{"formula": "amorphous SiO2 with an amorphous HfO2 overlayer", "case": "Hf atom (bonded to 8 O at 2.04 to 2.34 Å; 3.2 Å from the defect's centre; 2.0 Å into the amorphous HfO2 from the interface) at interstitial O (charge 0; 3.4 Å into the amorphous HfO2 from the interface) in a stack", "xc": "DFT-HSE06", "remark": "one small model of the interface", "ground-state intrinsic atomic orbital charge q_IAO of Hf [e]": 1.57}